Calculated properties

At the r2SCANh level, alpha-Al4SiC4 shows a magnetization M of 0.0 μB per atom.
According to r2SCAN+rVV10, SrAl2O4 (space group P21) has a magnetization M of 0.0 μB per atom.
According to r2SCAN, orthorhombic barium metatantalate (space group Cmcm, no. 63) has a magnetization M of 0.0 μB per atom.
At the r2SCAN level, hexagonal TaBeB (space group P-6m2, no. 187) shows a magnetization M of 0.0 μB per atom.